Mo2Ir3Au3 in Pmmn was studied in PBEsol, where its density of states within about 0.4 eV of the Fermi energy equals 0.816 states/eV per atom.
IrRh2Pt12 in I4/m (at 5 GPa) was studied in AM05, where its reflectivity at 589 nm equals 78.27 %, its refractive index n (λ = 589 nm) equals 2.060, its absorption index k at 589 nm equals 5.344, its refractive index n (λ = 193 nm) equals 1.218 and its absorption index k at 193 nm equals 1.319.
Within PBEsol, CdSr2RhO5 in Immm is found to have a density of states within about 0.2 eV of the Fermi energy of 0.318 states/eV per atom.
MnCo4Pt in P2/m (+4.5% uniaxial strain along [100], other dimensions held) was studied in PBEsol, where its net spin moment equals 1.69 μB/atom.